According to r²SCAN+rVV10, cubic LaZn(110) on hexagonal La(0001) has a work of separation of 1.64 J/m², a shortest interatomic distance across the interface of 3.03 angstrom and a Φ(LaZn) − Φ(La) of -0.220 eV.

At the r²SCAN+rVV10 level, cubic PrB<sub>6</sub>(111) on palmierite-type Ba<sub>3</sub>P<sub>2</sub>O<sub>8</sub>(0001) (remark: this method failed a lab check: work of separation) shows a work of separation of 0.648 J/m².

According to r²SCAN+rVV10, fcc Ag(100) on tetragonal ZnF<sub>2</sub>(110) (remark: this method failed a lab check: work of separation) has a work of separation of 0.633 J/m².

According to r²SCAN+rVV10, cubic ThN(100) on fcc Cu(110), coincidence cell 4 has a work of separation of 2.82 J/m², a shortest interatomic distance across the interface of 2.13 angstrom and a Φ(ThN) − Φ(Cu) of -2.01 eV.

At the r²SCAN+rVV10 level, hexagonal Co(0001) on rhombohedral KLaO<sub>2</sub>(0001) (remark: this method failed a lab check: work of separation) shows a work of separation of 0.431 J/m².

At the r²SCAN+rVV10 level, cubic LaMg(100) on tetragonal Hf<sub>3</sub>Ge<sub>2</sub>(111) shows a work of separation of 2.34 J/m², a shortest interatomic distance across the interface of 2.78 angstrom and a Φ(LaMg) − Φ(Hf<sub>3</sub>Ge<sub>2</sub>) of -1.86 eV.

At the r²SCAN+rVV10 level, Pmmn Cu3Sn(100) on P42/mnm MoO2(100), fit 2 shows a work of separation of 1.05 J/m², a shortest interatomic distance across the interface of 1.93 angstrom and a Φ(Cu<sub>3</sub>Sn) − Φ(MoO<sub>2</sub>) of -1.53 eV.

At the r²SCAN+rVV10 level, cubic Ni<sub>3</sub>Ge(100) on cubic TaN(100) shows a work of separation of 3.63 J/m², a shortest interatomic distance across the interface of 2.08 angstrom and a Φ(Ni<sub>3</sub>Ge) − Φ(TaN) of 1.86 eV.

At the r²SCAN+rVV10 level, cubic LiZn(100) on cubic TiN(100) shows a work of separation of 1.96 J/m², a shortest interatomic distance across the interface of 1.96 angstrom and a Φ(LiZn) − Φ(TiN) of 0.574 eV.

At the r²SCAN+rVV10 level, cubic CdTe(110) on trirutile Bi<sub>2</sub>MgO<sub>6</sub>(100) shows a work of separation of 1.45 J/m², a shortest interatomic distance across the interface of 1.87 angstrom and an interface dipole potential of -1.54 eV.

At the r²SCAN+rVV10 level, hexagonal Zr(0001) on tetragonal RbN<sub>3</sub>(112) (remark: this method failed a lab check: work of separation) shows a work of separation of 1.85 J/m².

According to r²SCAN+rVV10, γ-Sr<sub>2</sub>GeSe<sub>4</sub>(100) on orthorhombic PtO<sub>2</sub>(010) has a work of separation of 1.36 J/m², a shortest interatomic distance across the interface of 1.88 angstrom and an interface dipole potential of -2.46 eV.

At the r²SCAN+rVV10 level, layered LiNbO<sub>2</sub>(0001) on trigonal SnSe<sub>2</sub>(0001) shows a work of separation of 0.861 J/m², a shortest interatomic distance across the interface of 2.51 angstrom and an interface dipole potential of -3.87 eV.

According to r²SCAN+rVV10, trigonal HfS<sub>2</sub>(0001) on hexagonal BN(0001) has a work of separation of 0.303 J/m², a shortest interatomic distance across the interface of 3.34 angstrom and an interface dipole potential of 0.238 eV.

At the r²SCAN+rVV10 level, tetragonal Nd<sub>2</sub>O<sub>2</sub>Te(101) on cubic Ge(111) shows a work of separation of 0.609 J/m², a shortest interatomic distance across the interface of 3.14 angstrom and an interface dipole potential of -1.70 eV.

According to r²SCAN+rVV10, Ia-3 Lu2O3(110) on Ia-3 Gd2O3(110) has a work of separation of 3.13 J/m², a shortest interatomic distance across the interface of 2.17 angstrom and an interface dipole potential of 0.586 eV.